Relaxed structures from a DFT study of interstitial H near the interface of SiO2 on the polar faces of Al0.25Ga0.75N

They can include metastable forms and reference structures, such as a clean host or a free molecule. Learned potentials proposed many of the starting structures, and made any amorphous part.

A periodic cell (Al20Ga59H7N75O73Si33, charge +1), relaxed in r2SCAN:
267
Lattice="11.4786 0 0 -0.4415 11.4701 0 0.8757 -0.6175 24.9292" pbc="T T T"
N 2.283 8.827 0.437
N 8.482 7.172 0.493
N 4.611 11.052 0.579
N 9.392 4.148 0.676
N 6.233 4.883 0.742
N 3.286 5.706 0.713
N 0.15 6.436 0.703
N 5.411 7.923 0.68
N 1.022 3.383 0.844
N 10.742 9.556 0.837
N 7.773 10.314 0.828
N 1.865 0.403 0.859
N 10.361 1.123 0.924
N 7.214 1.893 0.861
N 4.122 2.686 0.949
Ga 10.285 7.705 1.234
Ga 4.081 9.29 1.213
Ga 6.78 0.075 1.347
Ga 3.731 0.838 1.306
Ga 11.143 4.688 1.339
Ga 8.021 5.396 1.256
Ga 1.912 7.02 1.267
Ga 7.205 8.51 1.311
Al 1.039 10.055 1.281
Ga 9.001 2.384 1.403
Ga 2.775 3.964 1.425
Al 5.01 6.163 1.374
Al 9.472 10.845 1.434
Al 0.581 1.646 1.457
Ga 5.899 3.159 1.499
N 8.026 5.441 3.24
N 10.266 7.713 3.21
N 4.096 9.217 3.215
N 1.091 9.975 3.197
N 6.765 0.08 3.296
N 3.716 0.846 3.279
N 0.616 1.636 3.319
N 8.964 2.398 3.345
N 11.16 4.682 3.282
N 4.998 6.21 3.274
N 1.964 7.004 3.252
N 7.15 8.477 3.255
N 9.433 10.787 3.305
N 5.9 3.198 3.41
N 2.798 3.989 3.357
Ga 1.94 0.32 3.873
Ga 10.313 1.116 3.926
Ga 4.112 2.645 3.942
Ga 1.022 3.428 3.944
Ga 9.383 4.202 3.924
Al 6.31 4.968 3.92
Al 3.254 5.739 3.906
Ga 0.155 6.473 3.872
Ga 8.506 7.214 3.89
Al 5.414 7.979 3.862
Al 2.373 8.751 3.877
Ga 10.771 9.494 3.859
Ga 7.651 10.267 3.914
Ga 4.563 11.013 3.911
Ga 7.2 1.866 3.965
N 1.929 0.332 5.821
N 6.318 4.965 5.817
N 3.226 5.748 5.81
N 0.178 6.442 5.849
N 8.514 7.237 5.844
N 5.407 8.018 5.775
N 2.396 8.728 5.806
N 10.764 9.504 5.808
N 10.308 1.106 5.861
N 7.183 1.832 5.902
N 4.107 2.641 5.883
N 0.987 3.438 5.877
N 9.434 4.208 5.871
N 7.614 10.301 5.871
N 4.59 11 5.881
Al 1.919 6.972 6.418
Al 4.134 9.245 6.442
Ga 1.047 10.02 6.441
Ga 9.421 10.774 6.442
Al 6.758 0.08 6.477
Ga 3.692 0.833 6.472
Ga 0.605 1.617 6.462
Ga 8.972 2.393 6.454
Ga 5.89 3.18 6.487
Ga 2.774 3.95 6.452
Al 11.174 4.689 6.453
Ga 8.073 5.455 6.516
Ga 5.004 6.239 6.5
Ga 10.294 7.733 6.452
Ga 7.168 8.497 6.492
N 11.175 4.657 8.342
N 1.923 6.948 8.325
N 6.755 0.098 8.375
N 3.663 0.876 8.436
N 0.638 1.572 8.408
N 8.97 2.382 8.377
N 5.859 3.219 8.446
N 2.806 3.908 8.393
N 10.268 7.757 8.403
N 4.173 9.219 8.359
N 1.056 10.079 8.41
N 9.429 10.761 8.383
N 8.031 5.435 8.472
N 5.056 6.236 8.5
N 7.128 8.471 8.462
Al 4.113 2.668 8.941
Ga 0.11 6.453 8.937
Ga 2.375 8.749 8.903
Al 1.938 0.356 9.016
Ga 10.3 1.098 8.965
Ga 7.203 1.9 9.02
Ga 1.027 3.382 9.031
Ga 9.408 4.16 9.027
Ga 3.272 5.672 9.028
Ga 7.649 10.272 8.996
Ga 4.559 11.027 9.008
Al 6.318 4.942 9.135
Ga 8.507 7.229 9.105
Al 5.418 7.998 9.147
Ga 10.765 9.523 9.053
N 4.084 2.708 10.79
N 2.355 8.678 10.844
N 10.293 1.114 10.876
N 0.149 6.478 10.866
N 7.681 10.281 10.92
N 1.961 0.367 10.97
N 7.256 1.904 10.969
N 0.993 3.298 10.982
N 9.428 4.102 10.95
N 3.203 5.707 11.024
N 4.526 11.007 11.007
N 6.32 4.924 11.103
N 8.531 7.232 11.053
N 5.341 8.07 11.145
N 10.81 9.562 11.059
Al 1.874 6.941 11.169
Ga 3.765 0.962 11.408
Ga 6.782 0.111 11.519
Ga 11.202 4.663 11.513
Ga 1.155 10.029 11.523
Ga 9.424 10.823 11.504
Al 0.541 1.532 11.552
Al 9.014 2.36 11.557
Ga 5.827 3.076 11.587
Ga 2.747 3.877 11.664
Ga 8.16 5.403 11.684
Ga 10.325 7.73 11.732
Ga 7.214 8.532 11.689
Al 3.939 9.319 11.658
Ga 4.977 6.207 11.792
O 5.178 2.06 13.072
O 2.725 9.699 13.111
O 11.715 0.957 13.176
H 2.792 3.769 13.184
H 10.546 7.847 13.245
O 6.926 -0.094 13.29
O 9.31 2.145 13.258
O 11.403 5.118 13.265
O 8.7 5.305 13.426
O 7.544 8.899 13.465
O 5.011 6.049 13.628
O 9.085 11.042 13.755
Si 10.298 1.082 13.952
Si 7.506 10.402 14.034
Si 10.111 5.233 14.192
Si 5.277 2.326 14.667
O 3.367 7.734 14.722
Si 3.041 9.305 14.694
O 6.423 3.502 14.846
Si 4.185 6.359 14.971
O 4.371 10.155 14.959
O 3.792 2.735 15.174
O 10.152 6.566 15.199
O 10.185 4.033 15.271
O 3.023 5.25 15.252
O 10.645 1.469 15.489
O 5.72 1.085 15.599
O 6.943 10.47 15.566
O 1.196 3.24 15.679
Si 2.73 3.76 15.82
O 1.867 9.544 15.794
Si 5.416 10.974 15.876
Si 11.114 2.95 16.002
O 7.859 5.579 16.062
Si 7.177 4.053 16.157
Si 8.957 6.758 16.221
O 5.12 6.527 16.339
O 8.659 8.33 16.491
O 10.919 9.746 16.671
O 8.191 2.958 16.772
Si 0.98 9.433 17.149
O 6.023 4.257 17.279
Si 9.458 9.5 17.329
O 3.013 3.806 17.394
O 4.965 10.617 17.379
O 10.69 3.05 17.585
Si 5.597 5.758 17.703
O 8.596 10.822 17.661
O 9.523 6.378 17.835
O 0.997 7.96 17.909
Si 9.145 2.947 18.088
H 10.04 7.119 18.235
O 1.504 10.549 18.216
O 6.929 6.33 18.534
Si 3.131 4.625 18.756
O 4.396 5.655 18.759
O 9.813 8.884 18.81
Si 5.384 -0.404 18.929
O 1.831 5.575 18.934
Si 8.472 0.087 19.027
O 8.942 1.627 18.972
O 8.665 4.23 18.997
Si 8.376 5.8 19.021
O 4.471 0.929 19.107
O 6.901 0.025 19.238
Si 1.393 7.093 19.262
Si 1.704 -0.355 19.736
O 3.365 3.461 19.833
O 4.453 9.769 19.794
O 2.084 1.198 19.953
O 2.602 7.859 19.985
Si 3.568 1.878 20.088
O 11.187 10.855 20.066
O 11.549 6.871 20.214
Si 9.961 9.829 20.167
O 8.918 6.528 20.327
O 8.659 10.755 20.287
Si 3.275 9.142 20.724
O 2.135 10.289 20.812
Si 10.228 7.125 21.114
O 10.11 8.722 21.307
O 4.33 1.897 21.503
O 5.772 -0.264 22.079
O 3.638 8.659 22.231
Si 5.238 1.153 22.595
O 10.126 6.452 22.592
O 6.152 8.63 23.146
O 5.355 4.183 23.22
O 1.554 7.297 23.214
O 11.477 4.271 23.27
O 2.755 4.691 23.329
O 6.442 1.926 23.362
O 10.195 1.91 23.366
O 8.777 4.099 23.363
O 7.401 6.255 23.387
O 8.195 -0.571 23.547
O 1.541 0.868 23.481
O 4.675 6.602 23.528
O 8.752 8.327 23.536
Si 2.691 8.37 23.546
Ga 6.008 10.367 23.524
O 10.33 10.35 23.593
O 4.119 0.648 23.731
Ga 7.018 3.704 23.732
Ga 1.195 5.557 23.687
Si 8.951 6.742 23.695
O 1.997 9.854 23.655
Si 10.205 3.454 23.789
Si 4.204 5.065 23.841
Si 6.144 7.231 23.833
Ga 11.275 0.59 23.879
Si 2.706 -0.065 24.029
Si 8.86 9.854 23.987
H 1.928 2.753 24.748
H 11.563 9.032 24.745
H 8.052 1.248 24.764
H 5.089 2.113 24.865

A periodic cell (Al20Ga59H7N75O73Si33, charge -1), relaxed in r2SCAN:
267
Lattice="11.4786 0 0 -0.4415 11.4701 0 0.8757 -0.6175 24.9292" pbc="T T T"
N 8.445 7.202 0.527
N 2.267 8.861 0.471
N 4.594 11.072 0.59
N 9.363 4.173 0.691
N 3.258 5.732 0.726
N 0.118 6.463 0.696
N 5.382 7.949 0.708
N 0.999 3.411 0.849
N 6.201 4.907 0.751
N 7.755 10.337 0.846
N 1.848 0.431 0.876
N 10.344 1.145 0.934
N 7.193 1.92 0.869
N 4.099 2.709 0.946
N 10.72 9.577 0.854
Ga 10.258 7.727 1.24
Ga 4.059 9.317 1.231
Ga 6.763 0.098 1.345
Ga 3.715 0.86 1.303
Ga 11.119 4.718 1.332
Ga 7.99 5.419 1.263
Ga 1.878 7.047 1.264
Ga 7.179 8.537 1.331
Al 1.017 10.084 1.29
Ga 8.983 2.406 1.406
Ga 2.753 3.988 1.425
Al 4.983 6.187 1.384
Al 9.454 10.869 1.44
Al 0.563 1.673 1.459
Ga 5.876 3.183 1.501
N 10.249 7.74 3.219
N 4.082 9.246 3.232
N 1.076 10.003 3.206
N 6.752 0.107 3.3
N 3.704 0.873 3.282
N 0.603 1.665 3.323
N 11.145 4.71 3.282
N 8.008 5.468 3.25
N 4.981 6.237 3.284
N 1.946 7.032 3.256
N 7.133 8.506 3.274
N 9.42 10.813 3.313
N 8.951 2.424 3.351
N 5.885 3.224 3.413
N 2.784 4.015 3.359
Ga 1.928 0.348 3.877
Ga 10.302 1.142 3.931
Ga 4.098 2.672 3.944
Ga 1.007 3.457 3.946
Ga 9.369 4.229 3.926
Al 6.294 4.994 3.925
Al 3.237 5.767 3.908
Ga 0.139 6.501 3.876
Ga 8.492 7.241 3.901
Al 5.398 8.007 3.875
Al 2.357 8.78 3.885
Ga 10.759 9.52 3.868
Ga 7.638 10.296 3.923
Ga 4.552 11.042 3.919
Ga 7.187 1.892 3.967
N 1.924 0.361 5.82
N 6.309 4.995 5.819
N 3.217 5.777 5.809
N 0.169 6.473 5.849
N 5.399 8.047 5.784
N 2.389 8.759 5.81
N 10.761 9.532 5.814
N 10.305 1.132 5.864
N 7.176 1.86 5.902
N 4.099 2.671 5.882
N 0.979 3.466 5.877
N 9.427 4.236 5.873
N 8.509 7.267 5.853
N 7.609 10.331 5.878
N 4.586 11.029 5.884
Al 1.912 7.003 6.421
Al 6.753 0.109 6.487
Ga 3.686 0.862 6.478
Ga 0.604 1.642 6.472
Ga 8.967 2.417 6.457
Ga 5.883 3.208 6.491
Ga 2.767 3.981 6.456
Al 11.169 4.719 6.455
Ga 8.064 5.485 6.522
Ga 4.994 6.267 6.508
Ga 10.291 7.765 6.468
Ga 7.162 8.528 6.503
Al 4.127 9.277 6.455
Ga 1.043 10.053 6.459
Ga 9.42 10.8 6.454
N 11.177 4.691 8.336
N 1.922 6.979 8.316
N 6.761 0.13 8.379
N 3.67 0.909 8.427
N 0.646 1.596 8.411
N 8.972 2.404 8.373
N 5.86 3.249 8.443
N 2.807 3.94 8.389
N 10.274 7.794 8.414
N 4.173 9.254 8.364
N 1.064 10.116 8.42
N 9.438 10.785 8.387
N 8.027 5.466 8.473
N 5.052 6.267 8.5
N 7.129 8.503 8.464
Al 4.112 2.696 8.945
Ga 2.374 8.776 8.92
Ga 10.306 1.12 8.976
Ga 7.204 1.932 9.029
Ga 1.027 3.41 9.032
Ga 9.411 4.185 9.018
Ga 3.265 5.707 9.039
Ga 0.116 6.486 8.95
Ga 7.659 10.304 9.01
Ga 4.56 11.068 9.028
Al 1.959 0.39 9.051
Al 6.312 4.972 9.142
Ga 8.511 7.264 9.113
Ga 10.781 9.561 9.095
Al 5.417 8.031 9.155
N 4.088 2.746 10.778
N 2.365 8.697 10.844
N 10.303 1.136 10.874
N 9.433 4.12 10.923
N 0.155 6.508 10.872
N 7.704 10.312 10.923
N 2.003 0.415 10.987
N 7.257 1.942 10.977
N 0.994 3.327 10.97
N 3.201 5.741 11.021
N 4.55 11.052 11.002
N 6.311 4.954 11.102
N 8.536 7.266 11.053
N 5.348 8.102 11.137
N 10.844 9.601 11.091
Al 1.876 6.974 11.208
Ga 6.804 0.135 11.526
Ga 3.815 1.02 11.535
Al 0.558 1.556 11.549
Ga 11.199 4.686 11.513
Al 9.027 2.386 11.562
Ga 5.816 3.1 11.587
Al 3.952 9.366 11.645
Ga 1.209 10.082 11.606
Ga 9.443 10.851 11.564
Ga 2.748 3.908 11.651
Ga 8.161 5.426 11.66
Ga 7.217 8.566 11.695
Ga 4.971 6.245 11.816
Ga 10.335 7.763 11.755
O 5.042 1.963 13.026
O 2.718 9.86 13.016
O 11.733 0.959 13.16
O 9.334 2.136 13.246
H 2.79 3.793 13.167
O 6.99 0.004 13.294
O 11.406 5.115 13.254
H 10.529 7.856 13.271
O 8.711 5.245 13.362
O 7.507 8.954 13.46
O 4.979 6.09 13.637
O 9.112 11.041 13.723
Si 10.325 1.085 13.955
Si 7.51 10.447 14.055
Si 10.098 5.212 14.181
O 3.277 7.807 14.541
Si 5.184 2.285 14.641
Si 2.98 9.413 14.631
O 6.385 3.408 14.719
O 4.446 10.086 14.819
Si 4.1 6.454 14.953
O 3.726 2.797 15.115
O 10.142 3.97 15.203
O 2.952 5.312 15.191
O 10.125 6.516 15.162
O 10.658 1.448 15.487
O 5.57 1.042 15.585
O 1.82 9.857 15.605
O 6.936 10.54 15.574
O 1.147 3.279 15.665
Si 2.673 3.827 15.787
O 7.752 5.588 15.843
Si 5.363 10.931 15.844
Si 11.073 2.948 16.008
Si 7.115 4.08 16.02
O 5.005 6.624 16.337
Si 8.959 6.646 16.261
O 8.658 8.241 16.45
O 8.113 3.003 16.699
H 2.04 7.922 16.724
O 11.076 9.37 16.72
O 5.906 4.294 17.081
Si 1.203 9.078 17.137
O 2.966 3.87 17.346
Si 9.587 9.277 17.326
O 4.872 10.515 17.318
O 10.6 3.037 17.566
Si 5.584 5.781 17.646
O 8.836 10.722 17.564
O 9.463 6.128 17.713
Si 9.035 2.928 18.044
O 1.744 10.346 18.119
O 6.935 6.264 18.475
O 0.793 8.022 18.545
O 4.419 5.613 18.742
O 8.818 1.534 18.809
Si 3.158 4.586 18.758
Si 8.593 -0.061 18.892
Si 8.445 5.747 18.914
O 9.668 8.737 18.852
Si 5.02 10.877 18.893
O 8.551 4.124 19.042
O 7.032 -0.352 19.077
O 1.861 5.476 19.093
O 4.688 0.812 19.178
Si 1.394 6.967 19.566
Si 1.376 10.909 19.584
O 3.468 3.322 19.71
O 2.201 1.015 19.801
O 4.511 9.609 19.8
O 11.297 10.677 19.913
Si 3.641 1.747 20.012
Si 10.024 9.711 20.098
O 8.814 10.777 20.24
O 8.97 6.398 20.301
O 2.729 7.613 20.262
O 11.691 6.576 20.651
Si 3.331 9.023 20.766
O 2.187 10.159 20.779
Si 10.227 7.015 21.133
O 10.159 8.632 21.29
O 4.261 1.847 21.51
O 5.794 -0.253 22.063
O 3.687 8.746 22.351
Si 5.212 1.143 22.579
O 10.053 6.418 22.663
O 5.31 4.193 23.238
O 6.168 8.642 23.176
O 11.461 4.256 23.299
O 1.549 7.335 23.268
O 6.393 1.937 23.37
O 10.165 1.912 23.399
O 8.734 4.075 23.383
O 2.716 4.72 23.35
O 7.366 6.26 23.439
O 1.533 0.908 23.512
Ga 5.99 10.379 23.518
O 8.174 -0.539 23.587
Ga 1.144 5.594 23.647
O 4.654 6.62 23.553
Si 2.675 8.413 23.582
O 8.723 8.354 23.557
O 10.316 10.363 23.621
O 4.122 0.607 23.741
Ga 6.977 3.712 23.725
Si 8.909 6.773 23.726
O 1.926 9.872 23.704
Si 10.171 3.461 23.799
Ga 11.266 0.602 23.877
Si 4.168 5.089 23.85
Si 6.118 7.247 23.86
Si 2.686 -0.05 24.041
Si 8.84 9.878 23.999
H 8.036 1.271 24.773
H 1.903 2.782 24.753
H 11.547 9.052 24.762
H 5.075 2.132 24.861

A periodic cell (Al20Ga59H7N75O73Si33, charge -1), relaxed in r2SCAN:
267
Lattice="11.4786 0 0 -0.4415 11.4701 0 0.8757 -0.6175 24.9292" pbc="T T T"
N 8.468 7.179 0.51
N 2.281 8.851 0.451
N 4.599 11.076 0.583
N 9.381 4.163 0.69
N 6.219 4.901 0.747
N 3.277 5.73 0.727
N 0.137 6.457 0.698
N 5.4 7.943 0.692
N 1.015 3.405 0.846
N 10.731 9.57 0.848
N 1.863 0.431 0.858
N 10.354 1.141 0.933
N 7.204 1.914 0.867
N 4.113 2.703 0.941
N 7.761 10.34 0.857
Ga 10.272 7.718 1.233
Ga 4.073 9.311 1.213
Ga 6.766 0.095 1.347
Ga 3.723 0.857 1.303
Ga 11.136 4.711 1.331
Ga 8.008 5.409 1.259
Ga 1.898 7.043 1.26
Ga 7.197 8.526 1.309
Al 1.033 10.08 1.268
Ga 8.994 2.398 1.406
Ga 2.769 3.984 1.418
Al 5.001 6.183 1.375
Al 9.465 10.864 1.437
Al 0.576 1.666 1.45
Ga 5.887 3.178 1.495
N 8.021 5.454 3.249
N 10.261 7.728 3.215
N 4.094 9.234 3.222
N 1.089 9.993 3.193
N 6.759 0.096 3.302
N 3.713 0.862 3.282
N 0.614 1.652 3.317
N 11.158 4.697 3.282
N 4.995 6.226 3.279
N 1.959 7.021 3.255
N 7.146 8.492 3.262
N 9.433 10.802 3.312
N 8.96 2.411 3.352
N 5.895 3.212 3.41
N 2.796 4.004 3.356
Ga 1.937 0.335 3.873
Ga 10.314 1.13 3.927
Ga 4.108 2.659 3.943
Ga 1.02 3.442 3.943
Ga 9.381 4.216 3.924
Al 6.306 4.982 3.921
Al 3.25 5.755 3.904
Ga 0.152 6.488 3.872
Ga 8.502 7.229 3.893
Al 5.411 7.995 3.866
Al 2.369 8.769 3.877
Ga 10.773 9.509 3.86
Ga 7.648 10.281 3.914
Ga 4.559 11.027 3.916
Ga 7.196 1.879 3.967
N 1.933 0.342 5.821
N 6.318 4.976 5.817
N 3.226 5.759 5.808
N 0.181 6.454 5.848
N 8.518 7.249 5.848
N 5.407 8.029 5.78
N 2.397 8.743 5.807
N 10.771 9.516 5.809
N 10.315 1.115 5.863
N 7.184 1.84 5.903
N 4.108 2.652 5.885
N 0.99 3.447 5.876
N 9.437 4.217 5.872
N 7.616 10.312 5.873
N 4.592 11.01 5.884
Al 1.923 6.986 6.42
Ga 9.427 10.782 6.446
Al 6.758 0.088 6.485
Ga 3.693 0.842 6.48
Ga 0.613 1.624 6.473
Ga 8.976 2.399 6.455
Ga 5.892 3.189 6.489
Ga 2.776 3.963 6.458
Al 11.179 4.699 6.453
Ga 8.074 5.465 6.516
Ga 5.003 6.249 6.506
Ga 10.3 7.746 6.458
Ga 7.169 8.508 6.497
Al 4.134 9.257 6.454
Ga 1.052 10.034 6.458
N 11.186 4.667 8.336
N 1.933 6.959 8.319
N 6.758 0.101 8.381
N 3.674 0.882 8.435
N 0.655 1.572 8.416
N 8.979 2.38 8.373
N 5.868 3.224 8.443
N 2.813 3.918 8.393
N 10.281 7.77 8.404
N 4.177 9.228 8.368
N 1.07 10.092 8.425
N 9.441 10.763 8.382
N 8.036 5.439 8.468
N 5.06 6.242 8.502
N 7.133 8.477 8.462
Al 4.12 2.671 8.945
Ga 0.124 6.463 8.942
Ga 2.381 8.754 8.929
Ga 10.312 1.097 8.974
Ga 7.21 1.902 9.025
Ga 1.034 3.388 9.038
Ga 9.419 4.161 9.019
Ga 3.274 5.683 9.046
Ga 7.661 10.278 9.004
Ga 4.559 11.036 9.04
Al 1.963 0.365 9.058
Al 6.322 4.947 9.139
Ga 8.519 7.236 9.101
Ga 10.78 9.535 9.081
Al 5.421 8.004 9.159
N 4.098 2.718 10.778
N 10.309 1.107 10.875
N 9.441 4.09 10.927
N 0.161 6.484 10.861
N 2.366 8.677 10.863
N 7.702 10.279 10.918
N 2.006 0.379 11.011
N 7.264 1.9 10.972
N 0.999 3.298 10.98
N 3.208 5.714 11.034
N 8.546 7.233 11.037
N 4.534 11.007 11.027
N 6.326 4.922 11.096
N 5.348 8.069 11.146
N 10.834 9.572 11.078
Al 1.878 6.944 11.219
Ga 6.799 0.098 11.53
Ga 3.826 0.999 11.533
Ga 11.206 4.665 11.518
Al 0.558 1.529 11.565
Al 9.029 2.354 11.555
Ga 5.833 3.072 11.582
Ga 1.185 10.04 11.588
Ga 9.438 10.822 11.553
Ga 2.757 3.876 11.662
Ga 8.171 5.399 11.663
Ga 10.335 7.73 11.746
Ga 7.225 8.525 11.681
Al 3.947 9.318 11.691
Ga 4.988 6.205 11.827
O 5.115 1.931 13.013
O 2.698 9.668 13.147
O 11.711 0.924 13.171
O 9.303 2.095 13.245
H 2.818 3.723 13.172
O 11.424 5.156 13.244
O 6.95 -0.133 13.291
H 10.55 7.848 13.257
O 8.735 5.257 13.364
O 7.569 8.866 13.445
O 5.061 6.052 13.64
O 9.098 11.004 13.729
Si 10.298 1.055 13.962
Si 7.519 10.354 14.045
Si 10.121 5.229 14.185
Si 5.234 2.209 14.641
O 3.279 7.598 14.661
Si 3.025 9.182 14.733
O 6.386 3.379 14.775
O 4.417 9.96 14.941
Si 4.191 6.274 15.001
O 3.732 2.556 15.104
O 10.194 3.963 15.173
O 3.134 5.054 15.157
O 10.139 6.532 15.176
O 5.686 0.951 15.532
O 10.633 1.428 15.491
O 1.184 3.186 15.6
O 6.944 10.4 15.564
Si 2.743 3.626 15.834
O 7.818 5.544 15.877
O 1.915 9.458 15.874
Si 5.4 10.854 15.868
Si 11.114 2.929 15.98
Si 7.15 4.045 16.067
Si 8.989 6.636 16.297
O 5.104 6.516 16.351
O 8.667 8.233 16.524
O 8.186 2.977 16.709
O 10.953 9.605 16.692
O 5.985 4.235 17.166
Si 0.995 9.313 17.231
O 2.989 3.545 17.398
H 2.763 5.799 17.432
Si 9.491 9.359 17.372
O 4.909 10.552 17.364
O 10.676 3.064 17.543
O 8.624 10.716 17.621
Si 5.62 5.721 17.726
O 9.536 6.16 17.747
Si 9.123 2.957 18.045
O 1.063 7.869 17.993
O 1.464 10.481 18.279
O 7 6.273 18.462
Si 3.06 4.778 18.55
O 8.952 1.577 18.841
Si 5.372 -0.401 18.903
Si 8.487 0.046 18.935
O 4.53 5.561 18.866
Si 8.485 5.761 18.92
O 9.855 8.894 18.885
O 8.634 4.145 19.046
O 6.91 -0.008 19.141
O 4.479 0.935 19.07
O 1.785 5.471 19.402
Si 1.41 7.031 19.386
O 3.369 3.516 19.709
Si 1.705 -0.355 19.777
O 4.475 9.79 19.816
O 2.09 1.201 19.915
Si 3.555 1.972 19.978
O 2.633 7.877 20.038
Si 9.941 9.848 20.205
O 11.21 10.837 20.21
O 8.94 6.458 20.303
O 8.659 10.813 20.262
O 11.585 7.036 20.384
Si 3.29 9.165 20.733
O 2.176 10.333 20.863
Si 10.166 7.163 21.095
O 4.309 1.923 21.439
O 9.924 8.746 21.37
O 5.774 -0.228 22.062
O 3.655 8.719 22.272
Si 5.203 1.194 22.533
O 10.091 6.484 22.606
O 5.331 4.205 23.241
O 1.554 7.326 23.243
O 6.14 8.659 23.173
O 6.408 1.95 23.345
O 11.462 4.279 23.294
O 10.165 1.919 23.394
O 8.759 4.115 23.39
O 2.73 4.702 23.372
O 7.375 6.262 23.405
O 1.519 0.894 23.502
O 4.656 6.628 23.546
Si 2.69 8.401 23.547
Ga 5.989 10.405 23.504
O 8.182 -0.547 23.578
O 8.696 8.333 23.618
O 10.316 10.352 23.635
O 4.102 0.67 23.7
Ga 6.995 3.716 23.713
Ga 1.169 5.587 23.654
Si 8.931 6.748 23.699
O 1.964 9.87 23.695
Si 10.187 3.468 23.799
Si 4.183 5.091 23.847
Si 6.129 7.252 23.839
Ga 11.257 0.598 23.875
Si 2.697 -0.04 24.017
Si 8.838 9.867 24.009
H 1.921 2.779 24.749
H 8.046 1.265 24.77
H 11.551 9.045 24.755
H 5.085 2.119 24.855
